With r2SCAN+rVV10, we obtain for Sc2PBr2 [P-3m1] a reflectance dip wavelength of 410 nm and a reflectivity at the bottom of the spectral dip of 16 %.